Calculations on the gas-phase dissociative electron attachment e⁻ + GaMe2(Me-amd) → GaMe2 + Me-amd⁻ (Me-amd: N,N'-dimethylacetamidinato) with B2GP-PLYP-D3(BJ)//ωB97X-D3(BJ) (remark: not checked against measurements) yield a thermodynamic energy threshold E_thr at 0 K of 2.58 eV. With B2GP-PLYP-D3(BJ)//ωB97X-D3(BJ), we obtain for the gas-phase ion-pair formation e⁻ + InH2(NEt2) → InH2⁻ + NEt2⁺ (rearranged) + e⁻ (remark: not checked against measurements) a thermodynamic energy threshold E_thr at 0 K of 6.49 eV. With B2GP-PLYP-D3(BJ)//ωB97X-D3(BJ), we obtain for the gas-phase dissociative electron attachment e⁻ + Ti(OEt)3 → Ti(OEt)2 + OEt⁻ (remark: not checked against measurements) a thermodynamic energy threshold E_thr at 0 K of 3.04 eV. Calculations on the gas-phase ion-pair formation e⁻ + ReF6 → ReF5⁺ + F⁻ + e⁻ with B2GP-PLYP-D3(BJ)//ωB97X-D3(BJ) (remark: not checked against measurements) yield a thermodynamic energy threshold E_thr at 0 K of 10.83 eV. With CCSD(T)//ωB97X-D3(BJ), we obtain for the gas-phase dissociative electron attachment e⁻ + SnF2Br → SnFBr⁻ + F (remark: not checked against measurements) a thermodynamic energy threshold E_thr at 0 K of 1.39 eV. With r2SCAN-D4//ωB97X-D3(BJ), we obtain for dissociative ionization of gaseous Si(NH₃) to Si + NH₃⁺ + 2 e⁻ by electron impact (remark: not checked against measurements) a thermodynamic energy threshold E_thr at 0 K of 11.02 eV. With ωB97M-V//ωB97X-D3(BJ), we obtain for OH⁻ formation from Ru(OH)₄ by gas-phase DEA with loss of neutral Ru(OH)₃ (remark: not checked against measurements) a thermodynamic energy threshold E_thr at 0 K of 1.09 eV. With ωB97M-V//ωB97X-D3(BJ), we obtain for the gas-phase dissociative ionization e⁻ + Si(vinyl)Cl3 → SiCl3 + C2H3⁺ + 2 e⁻ (remark: not checked against measurements) a thermodynamic energy threshold E_thr at 0 K of 12.81 eV. With CCSD(T)//ωB97X-D3(BJ), we obtain for the VH₃⁻ + H dissociation channel of electron attachment to an isolated VH₄ molecule (remark: not checked against measurements) a thermodynamic energy threshold E_thr at 0 K of 0.31 eV. Calculations on the gas-phase ion-pair formation e⁻ + Rh(allyl)(CO) → Rh(CO)⁻ + allyl⁺ + e⁻ with r2SCAN-D4//ωB97X-D3(BJ) (remark: not checked against measurements) yield a thermodynamic energy threshold E_thr at 0 K of 9.81 eV. Calculations on the gas-phase ion-pair formation e⁻ + YO(OH) → YO⁺ + OH⁻ + e⁻ with r2SCAN-D4//ωB97X-D3(BJ) (remark: not checked against measurements) yield a thermodynamic energy threshold E_thr at 0 K of 9.00 eV. Calculations on the gas-phase dissociative ionization e⁻ + HfH3(SH) → HfH2(SH)⁺ + H + 2 e⁻ with r2SCAN-D4//ωB97X-D3(BJ) (remark: not checked against measurements) yield a thermodynamic energy threshold E_thr at 0 K of 10.42 eV.